Relaxed structures from a DFT study of Pd at the Σ11 (332)[1-10] symmetric tilt grain boundary in bcc Mo

They can include metastable forms and reference structures, such as a clean host or a free molecule. Learned potentials proposed many of the starting structures, and made any amorphous part.

A periodic cell (Mo151Pd), relaxed in r2SCAN with the first 24 atoms held:
152
Lattice="8.9117 5.225 0 -8.9117 5.225 0 0 0 25.9668" pbc="T T T"
Mo 0 1.098 0.653
Mo -4.456 6.323 0.653
Mo 0 6.323 0.653
Mo 4.456 6.323 0.653
Mo -6.684 4.911 0.96
Mo -2.228 4.911 0.96
Mo 2.228 4.911 0.96
Mo 6.684 4.911 0.96
Mo -4.456 3.46 1.868
Mo 0 3.46 1.868
Mo 4.456 3.46 1.868
Mo 0 8.685 1.868
Mo 0 0.848 24.099
Mo -4.456 6.073 24.099
Mo 0 6.073 24.099
Mo 4.456 6.073 24.099
Mo -2.228 2.299 25.007
Mo 2.228 2.299 25.007
Mo -2.228 7.524 25.007
Mo 2.228 7.524 25.007
Mo -4.456 3.711 25.314
Mo 0 3.711 25.314
Mo 4.456 3.711 25.314
Mo 0 8.936 25.314
Mo -2.228 2.028 2.457
Mo 2.226 2.031 2.454
Mo -2.227 7.255 2.454
Mo 2.228 7.254 2.457
Mo 0 0.585 3.149
Mo 0.003 5.809 3.149
Mo 4.457 5.809 3.149
Mo -4.455 5.809 3.15
Mo -6.685 4.401 3.785
Mo -2.225 4.401 3.786
Mo 2.225 4.403 3.789
Mo 6.688 4.403 3.79
Mo -4.455 2.969 4.495
Mo 0.002 2.968 4.495
Mo 4.457 2.971 4.48
Mo -0.001 8.194 4.495
Mo -2.222 1.546 5.144
Mo 2.225 1.544 5.136
Mo -2.22 6.77 5.136
Mo 2.23 6.771 5.144
Mo 0.012 0.118 5.834
Mo -4.453 5.333 5.819
Mo -0.007 5.345 5.833
Mo 4.458 5.345 5.82
Mo -2.22 3.915 6.489
Mo 2.229 3.914 6.496
Mo -2.222 9.139 6.496
Mo 2.227 9.139 6.489
Mo -4.451 7.733 7.079
Mo 0.009 2.486 7.17
Mo 0.001 7.712 7.17
Mo 4.462 7.681 7.163
Mo 2.231 6.285 7.848
Mo 6.689 6.285 7.848
Mo -6.649 6.299 7.87
Mo -2.256 6.299 7.87
Mo -4.449 4.804 8.454
Mo 4.462 4.805 8.509
Mo -0.009 4.866 8.498
Mo 0.02 10.09 8.497
Mo -2.219 3.429 9.197
Mo 2.201 3.452 9.207
Mo -2.188 8.675 9.209
Mo 2.233 8.654 9.197
Pd -4.452 7.197 9.703
Mo 0.006 2.023 9.845
Mo 0.006 7.249 9.844
Mo 4.461 7.234 9.839
Mo 2.239 5.797 10.527
Mo 6.688 5.795 10.527
Mo -6.71 5.808 10.559
Mo -2.188 5.808 10.56
Mo -4.447 4.403 11.065
Mo 0.01 4.379 11.133
Mo 4.463 4.364 11.14
Mo 0.007 9.602 11.133
Mo -2.228 2.939 12.013
Mo 2.223 2.91 12.03
Mo -2.21 8.137 12.029
Mo 2.238 8.162 12.011
Mo -0.013 1.519 12.348
Mo -4.448 6.682 12.348
Mo 0.023 6.743 12.348
Mo 4.462 6.764 12.326
Mo -4.459 4.143 13.603
Mo 0.004 4.121 13.645
Mo 4.456 4.146 13.618
Mo -0.005 9.347 13.646
Mo -6.687 5.543 13.942
Mo -2.227 5.541 13.94
Mo 2.229 5.551 13.954
Mo 6.682 5.551 13.956
Mo -4.458 7.008 14.835
Mo 4.453 7.002 14.845
Mo 0.004 1.765 14.863
Mo -0.01 6.99 14.863
Mo -2.233 3.2 15.434
Mo 2.23 3.204 15.438
Mo -2.233 8.428 15.438
Mo 2.229 8.425 15.435
Mo -4.457 4.647 16.122
Mo -0.002 4.644 16.139
Mo 4.455 4.648 16.131
Mo 0 9.869 16.14
Mo -6.682 6.054 16.769
Mo -2.236 6.054 16.769
Mo 2.226 6.055 16.769
Mo 6.68 6.055 16.769
Mo 0 2.26 17.48
Mo -4.457 7.485 17.474
Mo -0.001 7.485 17.48
Mo 4.456 7.485 17.474
Mo -2.232 3.684 18.125
Mo 2.227 3.682 18.126
Mo -2.232 8.907 18.126
Mo 2.228 8.908 18.125
Mo -4.457 5.11 18.802
Mo -0.002 5.11 18.803
Mo 4.455 5.111 18.802
Mo 0 10.335 18.804
Mo -2.23 1.311 19.475
Mo 2.227 1.311 19.476
Mo -2.23 6.536 19.476
Mo 2.227 6.535 19.475
Mo -4.458 2.737 20.148
Mo -0.002 2.736 20.148
Mo 4.454 2.735 20.146
Mo -0.002 7.961 20.148
Mo -6.684 4.164 20.825
Mo -2.229 4.164 20.825
Mo 2.228 4.164 20.825
Mo 6.683 4.164 20.825
Mo -0.002 0.362 21.474
Mo -4.458 5.588 21.473
Mo -0.001 5.587 21.474
Mo 4.453 5.587 21.474
Mo -2.228 1.793 22.182
Mo 2.228 1.792 22.182
Mo -2.228 7.018 22.182
Mo 2.228 7.017 22.182
Mo -4.457 3.2 22.818
Mo -0.002 3.2 22.818
Mo 4.455 3.201 22.819
Mo -0.001 8.425 22.818
Mo -6.685 4.646 23.513
Mo -2.229 4.646 23.512
Mo 2.227 4.646 23.513
Mo 6.683 4.646 23.514

A slab (Mo151Pd), relaxed in r2SCAN with the first 24 atoms held:
152
Lattice="8.9117 5.225 0 -8.9117 5.225 0 0 0 37.54" pbc="T T F"
Mo -0.002 0.821 16.909
Mo -4.458 6.046 16.909
Mo -0.002 6.046 16.909
Mo 4.454 6.046 16.909
Mo -2.23 2.281 17.808
Mo 2.226 2.281 17.808
Mo -2.23 7.506 17.808
Mo 2.226 7.506 17.808
Mo -4.458 3.699 18.123
Mo -0.002 3.699 18.123
Mo 4.454 3.699 18.123
Mo -0.002 8.924 18.123
Mo -0.002 1.111 19.419
Mo -4.458 6.336 19.419
Mo -0.002 6.336 19.419
Mo 4.454 6.336 19.419
Mo -6.686 4.928 19.713
Mo -2.23 4.928 19.713
Mo 2.226 4.928 19.713
Mo 6.682 4.928 19.713
Mo -4.458 3.476 20.641
Mo -0.002 3.476 20.641
Mo 4.454 3.476 20.641
Mo -0.002 8.701 20.641
Mo -4.458 4.199 6.487
Mo -0.002 4.199 6.487
Mo 4.453 4.199 6.487
Mo -0.002 9.424 6.487
Mo -6.687 5.54 7.046
Mo -2.231 5.54 7.046
Mo 2.225 5.54 7.046
Mo 6.681 5.54 7.046
Mo -0.002 1.807 7.62
Mo -4.458 7.032 7.62
Mo -0.002 7.032 7.62
Mo 4.454 7.032 7.62
Mo -2.228 3.154 8.18
Mo 2.228 3.154 8.18
Mo -2.228 8.379 8.18
Mo 2.228 8.379 8.18
Mo -4.457 4.621 8.91
Mo -0.001 4.621 8.91
Mo 4.455 4.621 8.91
Mo -0.001 9.846 8.91
Mo -6.685 6.01 9.569
Mo -2.229 6.01 9.569
Mo 2.227 6.01 9.569
Mo 6.682 6.01 9.569
Mo 0 2.244 10.252
Mo -4.456 7.469 10.252
Mo 0 7.469 10.252
Mo 4.456 7.469 10.252
Mo -2.231 3.654 10.927
Mo 2.225 3.654 10.927
Mo -2.231 8.879 10.927
Mo 2.225 8.879 10.927
Mo -4.457 5.084 11.63
Mo -0.001 5.084 11.63
Mo 4.455 5.084 11.63
Mo -0.001 10.309 11.63
Mo -6.686 6.516 12.287
Mo -2.231 6.516 12.287
Mo 2.225 6.516 12.287
Mo 6.681 6.516 12.287
Mo -4.459 2.72 12.956
Mo -0.003 2.72 12.956
Mo 4.453 2.72 12.955
Mo -0.003 7.944 12.956
Mo -6.686 4.139 13.64
Mo -2.23 4.139 13.64
Mo 2.226 4.138 13.64
Mo 6.682 4.138 13.64
Mo -0.003 0.335 14.276
Mo -4.459 5.56 14.276
Mo -0.003 5.56 14.276
Mo 4.453 5.56 14.276
Mo -2.23 1.765 14.979
Mo 2.226 1.766 14.979
Mo -2.23 6.991 14.979
Mo 2.226 6.99 14.979
Mo -4.459 3.174 15.619
Mo -0.003 3.174 15.62
Mo 4.453 3.174 15.62
Mo -0.003 8.399 15.62
Mo -6.687 4.621 16.31
Mo -2.231 4.621 16.31
Mo 2.225 4.621 16.31
Mo 6.681 4.621 16.31
Mo -2.231 2.045 21.227
Mo 2.226 2.044 21.226
Mo -2.231 7.269 21.225
Mo 2.225 7.27 21.228
Mo -0.002 0.599 21.922
Mo -4.46 5.822 21.92
Mo -0.005 5.824 21.922
Mo 4.452 5.824 21.92
Mo -6.687 4.416 22.56
Mo -2.23 4.416 22.561
Mo 2.224 4.415 22.56
Mo 6.683 4.416 22.56
Mo -4.459 2.984 23.267
Mo -0.004 2.985 23.262
Mo 4.453 2.987 23.259
Mo -0.004 8.211 23.263
Mo -2.232 1.563 23.897
Mo 2.232 1.566 23.903
Mo -2.236 6.79 23.903
Mo 2.226 6.788 23.898
Mo -0.002 0.146 24.583
Mo -4.46 5.368 24.585
Mo -0.003 5.37 24.584
Mo 4.453 5.36 24.582
Mo -6.687 3.938 25.251
Mo -2.23 3.938 25.252
Mo 2.222 3.939 25.253
Mo 6.683 3.938 25.255
Mo -0.003 2.506 25.905
Mo -4.458 7.735 25.92
Mo -0.001 7.732 25.904
Mo 4.455 7.733 25.911
Mo -6.683 6.301 26.614
Mo -2.234 6.302 26.615
Mo 2.23 6.298 26.612
Mo 6.677 6.299 26.61
Mo -4.457 4.888 27.294
Mo -0.005 4.893 27.29
Mo 4.454 4.877 27.29
Mo 0.004 10.117 27.291
Mo -2.23 3.44 27.968
Mo 2.212 3.428 27.984
Mo -2.214 8.654 27.984
Mo 2.226 8.662 27.967
Mo -0.006 2.039 28.613
Mo -4.457 7.249 28.605
Mo 0.002 7.263 28.614
Mo 4.456 7.255 28.63
Mo -6.639 5.831 29.364
Mo -2.274 5.83 29.363
Mo 2.239 5.797 29.354
Mo 6.67 5.798 29.351
Mo -4.458 4.414 29.907
Mo 4.456 4.425 29.904
Mo -0.004 4.467 29.915
Mo -0.001 9.692 29.914
Mo -2.235 2.975 30.481
Mo 2.128 2.988 30.499
Mo -2.134 8.215 30.5
Mo 2.229 8.199 30.48
Mo -0.019 1.637 31.043
Mo 4.453 6.815 31.046
Mo 0.01 6.863 31.043
Pd -4.458 6.958 31.193

A slab (Mo151Pd), relaxed in r2SCAN with the first 24 atoms held:
152
Lattice="8.9117 5.225 0 -8.9117 5.225 0 0 0 37.54" pbc="T T F"
Mo -0.002 0.821 16.909
Mo -4.458 6.046 16.909
Mo -0.002 6.046 16.909
Mo 4.454 6.046 16.909
Mo -2.23 2.281 17.808
Mo 2.226 2.281 17.808
Mo -2.23 7.506 17.808
Mo 2.226 7.506 17.808
Mo -4.458 3.699 18.123
Mo -0.002 3.699 18.123
Mo 4.454 3.699 18.123
Mo -0.002 8.924 18.123
Mo -0.002 1.111 19.419
Mo -4.458 6.336 19.419
Mo -0.002 6.336 19.419
Mo 4.454 6.336 19.419
Mo -6.686 4.928 19.713
Mo -2.23 4.928 19.713
Mo 2.226 4.928 19.713
Mo 6.682 4.928 19.713
Mo -4.458 3.476 20.641
Mo -0.002 3.476 20.641
Mo 4.454 3.476 20.641
Mo -0.002 8.701 20.641
Mo -4.458 4.2 6.485
Mo -0.002 4.2 6.485
Mo 4.454 4.2 6.485
Mo -0.002 9.425 6.485
Mo -6.686 5.541 7.045
Mo -2.23 5.541 7.045
Mo 2.225 5.541 7.045
Mo 6.681 5.541 7.045
Mo -0.002 1.808 7.619
Mo -4.457 7.033 7.619
Mo -0.002 7.033 7.619
Mo 4.454 7.033 7.619
Mo -2.228 3.155 8.179
Mo 2.228 3.155 8.179
Mo -2.228 8.38 8.179
Mo 2.228 8.38 8.179
Mo -4.456 4.622 8.909
Mo -0.001 4.622 8.909
Mo 4.455 4.622 8.909
Mo -0.001 9.847 8.909
Mo -6.685 6.01 9.568
Mo -2.229 6.01 9.568
Mo 2.227 6.011 9.568
Mo 6.683 6.011 9.568
Mo 0 2.244 10.251
Mo -4.456 7.469 10.251
Mo 0 7.469 10.251
Mo 4.456 7.469 10.251
Mo -2.23 3.655 10.926
Mo 2.226 3.654 10.926
Mo -2.23 8.879 10.926
Mo 2.225 8.879 10.926
Mo -4.457 5.084 11.629
Mo -0.001 5.084 11.629
Mo 4.455 5.084 11.629
Mo -0.001 10.309 11.629
Mo -6.686 6.516 12.286
Mo -2.23 6.516 12.286
Mo 2.226 6.516 12.286
Mo 6.681 6.516 12.286
Mo -4.458 2.72 12.955
Mo -0.003 2.72 12.955
Mo 4.453 2.72 12.955
Mo -0.003 7.945 12.955
Mo -6.686 4.139 13.64
Mo -2.23 4.139 13.639
Mo 2.226 4.139 13.64
Mo 6.682 4.139 13.64
Mo -0.003 0.335 14.275
Mo -4.459 5.56 14.275
Mo -0.003 5.56 14.275
Mo 4.453 5.56 14.275
Mo -2.23 1.766 14.979
Mo 2.225 1.766 14.979
Mo -2.23 6.991 14.979
Mo 2.226 6.991 14.979
Mo -4.459 3.174 15.619
Mo -0.003 3.174 15.619
Mo 4.453 3.174 15.619
Mo -0.003 8.399 15.619
Mo -6.687 4.621 16.31
Mo -2.231 4.622 16.31
Mo 2.225 4.621 16.31
Mo 6.681 4.621 16.311
Mo -2.231 2.046 21.225
Mo 2.224 2.044 21.229
Mo -2.231 7.268 21.226
Mo 2.225 7.269 21.23
Mo -0.003 0.598 21.919
Mo -4.458 5.822 21.921
Mo -0.004 5.823 21.921
Mo 4.453 5.822 21.919
Mo -6.685 4.416 22.56
Mo -2.23 4.414 22.562
Mo 2.224 4.415 22.56
Mo 6.682 4.415 22.555
Mo -4.457 2.984 23.266
Mo -0.005 2.984 23.267
Mo 4.454 2.985 23.268
Mo -0.004 8.21 23.269
Mo -2.229 1.559 23.898
Mo 2.225 1.563 23.896
Mo -2.23 6.787 23.903
Mo 2.228 6.787 23.897
Mo 0.002 0.14 24.584
Mo -4.457 5.365 24.586
Mo -0.004 5.366 24.588
Mo 4.45 5.365 24.584
Mo -6.683 3.94 25.255
Mo -2.231 3.945 25.262
Mo 2.222 3.939 25.257
Mo 6.682 3.937 25.254
Mo -0.002 2.503 25.912
Mo -4.464 7.723 25.904
Mo 0.007 7.724 25.904
Mo 4.457 7.728 25.913
Mo -6.68 6.299 26.613
Mo -2.231 6.308 26.627
Mo 2.22 6.301 26.613
Mo 6.681 6.307 26.608
Mo -4.448 4.888 27.304
Mo -0.009 4.887 27.304
Mo 4.454 4.882 27.297
Mo 0.003 10.108 27.298
Mo -2.229 8.684 27.888
Mo -2.229 3.411 27.968
Mo 2.226 3.425 27.965
Mo 2.229 8.65 27.966
Mo -0.005 2.027 28.63
Mo -4.424 7.275 28.645
Mo -0.033 7.275 28.641
Mo 4.459 7.252 28.629
Mo -6.665 5.811 29.343
Mo 2.209 5.811 29.342
Mo 6.684 5.754 29.344
Mo -2.226 5.729 29.4
Mo -4.473 4.458 29.946
Mo 0.017 4.459 29.946
Mo 4.412 4.471 29.926
Mo 0.043 9.696 29.928
Mo -2.231 2.928 30.485
Mo 2.234 2.939 30.496
Pd -2.233 8.229 30.495
Mo 2.218 8.162 30.495
Mo -0.005 1.59 31.055
Mo -4.539 6.817 31.055
Mo 0.072 6.819 31.051
Mo 4.458 6.811 31.054

A slab (Mo152Pd), relaxed in r2SCAN with the first 24 atoms held:
153
Lattice="8.9117 5.225 0 -8.9117 5.225 0 0 0 37.54" pbc="T T F"
Mo -0.002 0.821 16.909
Mo -4.458 6.046 16.909
Mo -0.002 6.046 16.909
Mo 4.454 6.046 16.909
Mo -2.23 2.281 17.808
Mo 2.226 2.281 17.808
Mo -2.23 7.506 17.808
Mo 2.226 7.506 17.808
Mo -4.458 3.699 18.123
Mo -0.002 3.699 18.123
Mo 4.454 3.699 18.123
Mo -0.002 8.924 18.123
Mo -0.002 1.111 19.419
Mo -4.458 6.336 19.419
Mo -0.002 6.336 19.419
Mo 4.454 6.336 19.419
Mo -6.686 4.928 19.713
Mo -2.23 4.928 19.713
Mo 2.226 4.928 19.713
Mo 6.682 4.928 19.713
Mo -4.458 3.476 20.641
Mo -0.002 3.476 20.641
Mo 4.454 3.476 20.641
Mo -0.002 8.701 20.641
Mo -4.458 4.199 6.487
Mo -0.002 4.199 6.487
Mo 4.453 4.199 6.487
Mo -0.002 9.424 6.487
Mo -6.687 5.54 7.046
Mo -2.231 5.54 7.046
Mo 2.225 5.54 7.046
Mo 6.681 5.54 7.046
Mo -0.002 1.807 7.62
Mo -4.458 7.032 7.62
Mo -0.002 7.032 7.62
Mo 4.454 7.032 7.62
Mo -2.228 3.154 8.18
Mo 2.228 3.154 8.18
Mo -2.228 8.379 8.18
Mo 2.228 8.379 8.18
Mo -4.457 4.621 8.91
Mo -0.001 4.621 8.91
Mo 4.455 4.621 8.91
Mo -0.001 9.846 8.91
Mo -6.685 6.01 9.569
Mo -2.229 6.01 9.569
Mo 2.226 6.01 9.569
Mo 6.682 6.01 9.569
Mo 0 2.244 10.252
Mo -4.456 7.468 10.252
Mo 0 7.468 10.252
Mo 4.455 7.468 10.252
Mo -2.231 3.654 10.927
Mo 2.225 3.654 10.927
Mo -2.231 8.879 10.927
Mo 2.225 8.879 10.927
Mo -4.457 5.084 11.63
Mo -0.001 5.084 11.63
Mo 4.455 5.084 11.63
Mo -0.001 10.309 11.63
Mo -6.686 6.515 12.287
Mo -2.23 6.515 12.287
Mo 2.225 6.515 12.287
Mo 6.681 6.515 12.287
Mo -4.459 2.719 12.956
Mo -0.003 2.719 12.956
Mo 4.453 2.719 12.956
Mo -0.003 7.944 12.956
Mo -6.686 4.138 13.64
Mo -2.23 4.139 13.64
Mo 2.226 4.138 13.64
Mo 6.682 4.138 13.64
Mo -0.003 0.335 14.276
Mo -4.459 5.56 14.276
Mo -0.003 5.56 14.276
Mo 4.453 5.56 14.276
Mo -2.23 1.765 14.979
Mo 2.226 1.765 14.979
Mo -2.23 6.99 14.979
Mo 2.226 6.99 14.979
Mo -4.459 3.173 15.62
Mo -0.003 3.173 15.619
Mo 4.453 3.173 15.62
Mo -0.003 8.398 15.62
Mo -6.687 4.621 16.31
Mo -2.231 4.621 16.31
Mo 2.225 4.621 16.31
Mo 6.681 4.621 16.31
Mo -2.232 2.046 21.228
Mo 2.225 2.046 21.228
Mo -2.231 7.271 21.228
Mo 2.225 7.271 21.228
Mo -0.003 0.598 21.921
Mo -4.46 5.823 21.921
Mo -0.004 5.822 21.918
Mo 4.453 5.823 21.921
Mo -6.686 4.416 22.561
Mo -2.23 4.415 22.561
Mo 2.225 4.415 22.561
Mo 6.681 4.416 22.56
Mo -4.46 2.985 23.265
Mo -0.003 2.985 23.266
Mo 4.453 2.985 23.265
Mo -0.003 8.209 23.265
Mo -2.23 1.563 23.899
Mo 2.225 1.563 23.899
Mo -2.231 6.789 23.898
Mo 2.226 6.788 23.898
Mo -0.003 0.144 24.584
Mo -4.46 5.368 24.584
Mo -0.004 5.369 24.59
Mo 4.455 5.368 24.584
Mo -6.687 3.941 25.256
Mo -2.237 3.936 25.253
Mo 2.23 3.936 25.253
Mo 6.681 3.941 25.255
Mo -0.001 2.506 25.907
Mo -4.459 7.732 25.913
Mo -0.001 7.739 25.912
Mo 4.455 7.731 25.912
Mo -6.688 6.303 26.618
Mo -2.238 6.305 26.61
Mo 2.232 6.305 26.609
Mo 6.681 6.303 26.619
Mo -0.001 4.901 27.245
Mo -4.459 4.89 27.292
Mo 4.456 4.89 27.291
Mo -0.001 10.117 27.289
Mo -2.229 3.433 27.97
Mo 2.225 3.433 27.972
Mo -2.234 8.656 27.975
Mo 2.23 8.657 27.974
Mo -0.001 2.045 28.634
Mo -4.477 7.273 28.64
Mo -0.002 7.266 28.622
Mo 4.473 7.272 28.64
Mo -2.234 5.813 29.336
Mo 2.232 5.814 29.336
Mo -6.684 5.802 29.372
Mo 6.683 5.801 29.372
Mo -4.447 4.453 29.928
Mo -0.001 4.483 29.88
Mo 4.442 4.454 29.929
Mo -0.002 9.647 29.918
Mo -2.231 8.171 30.494
Mo 2.224 8.172 30.493
Mo -2.211 2.979 30.554
Mo 2.202 2.98 30.555
Mo -0.004 1.573 31.042
Mo -4.48 6.849 31.062
Mo -0.002 6.776 31.065
Mo 4.474 6.849 31.064
Pd -0.032 3.922 32.343
